Calculated properties

## amorphous InGaZnO$_{4}$ (a-InGaZnO$_{4}$), Zn atom (bonded to 4 O; 2.95 Å from the defect) at interstitial H (charge -1; as a hydroxyl; nearest metals Ga at 2.5 Å, In at 2.7 Å, In at 2.9 Å, In at 2.9 Å and Zn at 3.0 Å)
HSE06 on r²SCAN geometries results
remark: such values missed their lab check; a learned potential made the glass; it may ionize in a larger cell; metals trap two of the electrons, and in HSE06 such forms are almost never as stable as charge +1; includes a lasting rearrangement of the glass; the sign means little, as η is near 1
⁶⁷Zn quadrupole coupling C_Q (eQV_zz/h): -23.7 MHz

## amorphous In-Zn oxide (In:Zn = 1:3), Zn atom (bonded to 4 O and 1 H; to 4 O without the defect; 2.14 Å from the defect) at an O vacancy holding one H (charge -1; as H on metal; the missing O was bonded to 1 In and 3 Zn; nearest metals Zn at 1.5 Å, Zn at 1.8 Å, In at 2.0 Å, Zn at 2.5 Å and Zn at 3.1 Å)
r²SCAN results
remark: such values missed their lab check; a learned potential made the glass; it may ionize in a larger cell; metals trap two of the electrons, and in HSE06 such forms are almost never as stable as charge +1
⁶⁷Zn quadrupole coupling C_Q (eQV_zz/h): 23.8 MHz
η (EFG): 0.66